DFT results

- TlMo₃Se₃ (P6₃/m): r²SCAN electric field gradient Vzz at Se -7.88 ×10²¹ V/m², ηQ(Se) 0.73
- La₂ZnAl₃ (P6₃/mmc): r²SCAN electric field gradient Vzz at La 13.7 ×10²¹ V/m², ηQ(La) 0.00, La NQCC (absolute value) 68.3 MHz, highest ν_NQR(La) 14.6 MHz, electric field gradient Vzz at Zn 1.31 ×10²¹ V/m², ηQ(Zn) 0.00
- Y₆C₃TeS₂ (C2/m): r²SCAN electric field gradient Vzz at Te 3.12 ×10²¹ V/m², ηQ(Te) 0.02, electric field gradient Vzz at S 1.98 ×10²¹ V/m², ηQ(S) 0.13, S NQCC (absolute value) 3.32 MHz, highest ν_NQR(S) 1.66 MHz
- Zr₃Ti₃NiSb₂ (P-62m): r²SCAN electric field gradient Vzz at Zr 5.13 ×10²¹ V/m², ηQ(Zr) 0.86, Zr NQCC (absolute value) 21.8 MHz, highest ν_NQR(Zr) 5.91 MHz, electric field gradient Vzz at Ti -1.15 ×10²¹ V/m², ηQ(Ti) 0.61